Simulation summary

Calculations on V$_\text{Nb}^{0}$ (site 3 of 3) in Mo1 Nb1 (Cmm2, no. 35) (24-atom cell) with DFT-r2SCAN yield a mean outward shift of the defect site's first shell of neighbours of -0.030 Å and a largest shift of a host atom of 0.065 Å.
Calculations on V$_\text{P}^{0}$ (site 6 of 6) in Nb1 P2 Ta1 (Cm, no. 8) (36-atom cell) with DFT-r2SCAN yield a mean outward shift of the defect site's first shell of neighbours of 0.016 Å and a largest shift of a host atom of 0.053 Å.
Calculations on V$_\text{Ti}^{0}$ in O3 Sr1 Ti1 (Amm2, no. 38) (30-atom cell) with DFT-PBEsol yield a mean outward shift of the defect site's first shell of neighbours of 0.094 Å and a largest shift of a host atom of 0.174 Å.
Calculations on V$_\text{Zn}^{0}$ (site 2 of 3) in Mg2 O5 Zn3 (Cm, no. 8) (30-atom cell) with DFT-r2SCAN yield a mean outward shift of the defect site's first shell of neighbours of 0.214 Å and a largest shift of a host atom of 0.220 Å.